Q: What does r2SCAN+rVV10 give for initially clean m-HfO₂(1̄11) with an adsorbed HBr density of 3.1 × 10¹⁴ cm⁻² (A = 1.31 nm² per surface cell) (remark: a rebuilt layer, which a real surface needn't reach)?
A: The avg. Bader partial charge, added Br on 1 Hf is -0.69 e and the mean Br-Hf bond distance for added Br coordinated to 1 Hf is 2.724 Å.